Simulation summary

4H-SnSe2 [P63mc], (0001) surface, ending in Se over Sn, from the bulk band edges by r²SCAN+rVV10 → ionisation energy 6.24 eV
copper gold fluoride (CuAuF5) [P-1], (01-1) surface, F termination above F and CuAuF, from the bulk band edges by DFT (r2SCAN) → ionisation energy 7.81 eV
calcium zirconium oxide (Ca2ZrO4) [Pbam], Li_Ca by r²SCAN with HSE06 band edges (remark: further charges may be stable) → acceptor level (0/-) above Ev 0.93 eV, acceptor level (0/-) below Ec 4.54 eV
tetragonal YOF [P4/nmm], neutral O vacancy, O-rich by DFT (r2SCAN) → unrelaxed E_form 7.11 eV, ΔM_net 0.0 Bohr magnetons
(110)-oriented CsSbSe2 surface [P21/c], CsSe termination above SbSe by r²SCAN+rVV10 → computed Eg,surf 1.54 eV
strontium osmium hydride (Sr2OsH6) [Fm-3m], (110) surface, 2 H termination above Sr2OsH2 by DFT (r2SCAN) → filled surface-state position with respect to the VB maximum 0.50 eV, empty surface state depth below EC 0.21 eV, directionally averaged tensile surface stress 0.3 N/m
ZnC4N6 [Pnma], Vac_N⁰, Wyckoff position 4c at (0.16, 0.25, 0.8), N-rich limit by r²SCAN+rVV10 → E_form 1.94 eV
B-Ta2O5 [C2/c], interstitial Zn by DD-RSH-CAM (remark: further charges may be stable) → photoluminescence linewidth at 300 K for recombination of a valence-band hole with the defect in charge state +1 0.60 eV
(210)-oriented cubic perovskite RbNiF3 surface, half a layer of RbF termination above NiF2 by r²SCAN+U → E_surf 0.77 J/m2
(100)-oriented monoclinic ScOF surface [P21/c], F termination above Sc, from the bulk band edges by DFT (r2SCAN) → ionisation energy 7.91 eV
MgO2 [Pa-3], O vacancy by r²SCAN with HSE06 band edges → unpaired-electron count n_unp at a net charge of 0 0.00, unpaired-electron count n_unp at a net charge of -1 1, unpaired-electron count n_unp at a net charge of -2 0.00
ordered Mg0.5Zn0.5Se0.5S0.5 [R3m], F_S by hybrid DFT (HSE06) (remark: further charges may be stable) → transition level (+/-) above Ev 2.56 eV, transition level (+/-) below Ec 0.47 eV
LiTiF5 [C2/c], self-trapped hole by DFT (r2SCAN) → E_trap 2.10 eV, Et − Ev 4.80 eV, lattice distortion energy 2.70 eV
SrZr4(PO4)6 [R-3], Sr vacancy by hybrid DFT (HSE06) (remark: further charges may be stable) → double acceptor level (-/2-) above Ev 1.05 eV, double acceptor level (-/2-) below Ec 5.36 eV
V2AlC MAX phase [P63/mmc], dilute F_C by DFT (r2SCAN) (remark: with a chemical potential of -1.49 eV for the replaced atom) → enthalpy of solution from the pure element -0.92 eV
ordered Hf0.5Zr0.5O2 [Pc], Al_Hf-H_i associate, ordered arrangement of the alloy atoms by hybrid DFT (HSE06) (remark: shallow levels aren't counted) → maximum stable charge 1 e, lowest charge at which the defect is stable -2 e
Y3O4Br [Cmcm], Y_i by hybrid DFT (HSE06) → triple donor level (3+/2+) above Ev 4.37 eV, triple donor level (3+/2+) below Ec 1.41 eV, double donor level (2+/+) above Ev 4.63 eV, double donor level (2+/+) below Ec 1.15 eV, donor level (+/0) above Ev 5.57 eV, donor level (+/0) below Ec 0.20 eV
lanthanum copper selenide (LaCuSe2) [P21/c], Vac_Se⁰, Wyckoff position 4e at (0.41, 0.11, 0.72), Se-rich limit by DFT (r2SCAN) → unrelaxed E_form 4.05 eV, ΔM_net 0.0 Bohr magnetons
(101)-oriented ordered AgIn0.5Ga0.5S2 surface [I-4], S termination above In, from the bulk band edges by hybrid DFT (HSE06) → ionisation energy 6.48 eV
MnMoTeO6 [P21212] by r²SCAN+U+rVV10 → computed monolayer bandgap Eg 2.49 eV, computed monolayer direct band gap 2.56 eV, computed monolayer band gap with spin-orbit coupling 2.47 eV
CaGeO3 wollastonite [P-1], F_O, Wyckoff site 2i, x = 0.23, y = 0.64, z = 0.54 by hybrid DFT (HSE06) → transition level (+/-) above Ev 3.68 eV, transition level (+/-) below Ec 1.81 eV
(101)-oriented TiAl3-type Pd3In surface [I4/mmm], half a layer of Pd termination above Pd and In by DFT (r2SCAN) → displacement of surface palladium atoms away from the middle of the slab -0.21 Å
lithium tantalum oxide (Li5TaO5) [C2/m], Ti_Ta by r²SCAN with HSE06 band edges → ZPL position for electron capture by a center of charge 0 4.27 eV, Franck–Condon shift for electron capture at charge 0 1.40 eV, mean phonon energy of the q → q − 1 electron-capture transition with q = 0 68 meV, lower bound to the Huang-Rhys S factor for electron capture at a centre in charge state 0 20.7, classical ΔEb for nonradiative electron capture at charge 0 1.47 eV, emission peak energy for radiative electron capture in charge state 0 2.87 eV
intermetallic Zr5Os4Ag [P4/mmm], Vac_Os⁰, Os-rich environment, lattice site 2h, frac. coords 0.5 0.5 0.1 by DFT (r2SCAN) → unrelaxed E_form 1.86 eV, ΔM_net 0.0 Bohr magnetons